Calculated properties

Crystal	Symmetry	Method	Average volume per atom [Å3/atom]
GeSi$_{3}$	P3m1	Tersoff (force field)	20.6